Calculated properties

Cl at the Σ9 (114)[1-10] symmetric tilt grain boundary in bcc W (1.17 solute atoms per nm²) was studied in PBEsol (remark: the same calculation in r2SCAN missed its lab check), where its min. E$_{seg}$, E(most stable segregation site) − E(most stable site in bulk W) equals -2.85 eV.